Calculations on Zn_Ta in a-TaB₂ (unweighted average over sites) with RPBE on r²SCAN geometries (remark: not checked against measurements; a learned potential made the glass; only 1 site gave a value; sites were chosen for an easy hop of the host's atom) yield a vacancy-hop activation energy relative to Ta self-diffusion (migration barrier difference minus binding energy) of -1.98 eV.